Calculated properties

Within PBEsol on r2SCAN geometries, dissolved Ta in Mo3Al (Pm-3n) (rich limits from the elemental reference phases or the onset of spontaneous vacancy formation, neglecting secondary compound phases) (remark: the same calculation in r2SCAN missed its lab check; this route is in doubt) is found to have a Q (V_Mo mechanism, equilibrium, Mo-rich, from the most stable site) of 6.88 eV and an equilibrium Ea for Mo-vacancy-assisted diffusion from the ground-state site, Al-rich of 6.56 eV. Within DFT (r2SCAN), dissolved Hf in Mo3Si (Pm-3n) (rich limits from the elemental reference phases or the onset of spontaneous vacancy formation, neglecting secondary compound phases) (remark: this method missed its lab check) is found to have a Q (V_Mo mechanism, equilibrium, Mo-rich, from the most stable site) of 5.40 eV and an equilibrium Ea for Mo-vacancy-assisted diffusion from the ground-state site, Si-rich of 4.96 eV.